Computed values

## indium on the arsenic site near the HfO2/indium-terminated InAs(001) interface, 1.1 Å into the InAs from interface 2, the lower cation-terminated (001) face of InAs against HfO2, at a site bonded to 4 In
TASK results
remark: one site in one model; a metastable level in HSE06; includes a wider rearrangement of the stack; its depth differs with its charge; the same calculation in HSE06 missed its lab check
E(+1/0) − EV, with EV of InAs: 0.04 eV